Simulation summary

Compound; Space group; Theory; Result
CaLaNi2Ge4; Amm2; r²SCAN; "Ca 3d contribution to N(E_F) in states per eV per Ca atom 0.23; La 5d contribution to N(E_F) in states per eV per La atom 0.47; La 4f contribution to N(E_F) in states per eV per La atom 0.078; Ni 3d contribution to N(E_F) in states per eV per Ni atom 0.51; Ge 4s contribution to N(E_F) in states per eV per Ge atom 0.047; Ge 4p contribution to N(E_F) in states per eV per Ge atom 0.27"
Ca4Zn3FeSi8O24; P1; r2SCAN+U shifted to the HSE06 gap; "direct-transition absorption onset at α = 1 × 10⁴ cm⁻¹ 5.94 eV; calculated excess of the optical onset over the energy gap 2.45 eV; direct-transition absorption onset at α = 10 × 10⁴ cm⁻¹ 6.98 eV; direct contribution to the absorption coefficient at 589 nm 0.00 per μm; η_max of an ideal 0.5 μm thick solar cell (direct transitions only) 0.0 %"